Simulation summary

| Crystal | System | Theory | Remark | Core-level In 3d binding-energy shift (relative to its element's mean in the defect-free film) [eV] |
|---|---|---|---|---|
| amorphous InGaZnO4 quenched at 270 K/ps | In atom (with a share of the trapped electrons; neighbours O at 2.08, 2.13, 2.21 and 2.30 Å; nearest metal Zn at 2.96 Å; 1.92 Å from the defect) at an O vacancy (charge 0; the missing O was bonded to 2 In and 2 Zn; nearest metals Zn at 1.7 Å, In at 1.9 Å, In at 2.1 Å, Zn at 2.6 Å and Zn at 3.2 Å) | r²SCAN ΔSCF | not checked against measurements; a learned potential made the glass | -0.22 |
| non-crystalline In2O3 | In atom (neighbours O at 2.14, 2.15, 2.17, 2.20 and 2.20 Å; nearest metal In at 3.12 Å; 2.14 Å from the defect) at an O vacancy (charge +2; the missing O was bonded to 3 In; nearest metals In at 2.1 Å, In at 2.5 Å, In at 3.3 Å, In at 3.4 Å and In at 3.5 Å) | HSE06 ΔSCF on r²SCAN geometries | not checked against measurements; a learned potential made the glass; includes a lasting rearrangement of the glass; without the cell's charged background, about 0.2 eV higher per unit of positive charge | 0.77 |